Calculated properties

Q: What does PET-MAD-S 1.6 (machine-learned potential) give for InAl2N3 (space group Imm2) (+0.5% biaxial strain in the (010) plane)?
A: The elastic strain energy is 0.777 meV/atom and the mean in-plane normal stress in the tension-positive convention is 2.019 GPa.

Task: estimate the AM05 result for Al3As2N (space group I-4m2, No. 119) (-1.5% axial strain in the [110] direction).
Answer: elastic strain energy 1.423 meV/atom and uniaxial stress σ (positive in tension) -1.675 GPa